Simulation summary

V3Zn2O8 (P63mc)
functional: r²SCAN+U
ab-plane hole mass: 6.7 m_e
hole effective mass along the c axis: 6.6 m_e

Ba2CaZn3F12 (R-3m)
functional: HSE06
calculated minimum vertical gap between the valence and conduction bands: 6.80 eV
calculated band gap in the presence of spin-orbit coupling: 6.80 eV

BiAl2P (I-42d)
functional: r²SCAN+rVV10 shifted to the HSE06 gap
calculated absorption onset relative to the band gap: 0.76 eV
photon energy at which the direct absorption coefficient reaches 10 μm⁻¹: 2.61 eV
direct contribution to the absorption coefficient at 589 nm: 0.53 per μm
ideal solar conversion efficiency of a 0.5 micron thick PV cell without phonon-assisted absorption: 12.2 %

InNi6La12 (Im-3)
functional: r²SCAN
elastic stiffness C11: 63.0 GPa
elastic stiffness C12: 30.1 GPa
elastic stiffness C44: 10.6 GPa